When the reaction MoCl4* + Al* → MoCl3* + AlCl* on Mo(321) is calculated with harmonic transition-state theory on optB88-vdW//rev-vdW-DF2 (remark: the same calculation in rev-vdW-DF2 missed its lab check on barriers; the barrier may be too low, as DFT didn't follow the whole path; a reactant or product has no intact minimum), the log10 of the forward reaction rate per site in s⁻¹ at unit coverages and 200 °C is 5.5, the log10 of the forward reaction rate per site in s⁻¹ at unit coverages and 300 °C is 6.8 and the log10 of the forward reaction rate per site in s⁻¹ at unit coverages and 400 °C is 7.7. When NH2* + O* → NH* + OH* on Ir(211) is calculated with harmonic transition-state theory on RPBE//rev-vdW-DF2 (remark: the barrier may be too low, as DFT didn't follow the whole path; a much lower path may exist), the log10 of the forward reaction rate per site in s⁻¹ at unit coverages and 200 °C is -6.6, the log10 of the forward reaction rate per site in s⁻¹ at unit coverages and 300 °C is -3.3, the log10 of the forward reaction rate per site in s⁻¹ at unit coverages and 400 °C is -0.9 and the log10(k_rev/s⁻¹) at 300 °C, per site at unit coverages is -0.5. We ran harmonic transition-state theory on optB88-vdW//rev-vdW-DF2 on CH3NH2* → CH2NH2* + H* on the Si-terminated (10-11) surface of hexagonal MoSi2 (remark: the same calculation in rev-vdW-DF2 missed its lab check on barriers) and found that its lg(k_fwd/s⁻¹) at 200 °C is -3.1, its lg(k_fwd/s⁻¹) at 300 °C is -0.4, its lg(k_fwd/s⁻¹) at 400 °C is 1.5 and its common logarithm of the reaction probability per molecule striking the surface from the gas at 300 °C is -7.1. When NHNH* → 2 NH* on Ru(10-15) is calculated with harmonic transition-state theory on rev-vdW-DF2 (remark: this method missed its lab check on barriers), the lg(k_fwd/s⁻¹) at 200 °C is 7.2, the lg(k_fwd/s⁻¹) at 300 °C is 8.3, the lg(k_fwd/s⁻¹) at 400 °C is 9.1, the log10(k_rev/s⁻¹) at 300 °C, per site at unit coverages is -5.5 and the common logarithm of the reaction probability per molecule striking the surface from the gas at 300 °C is 0.0.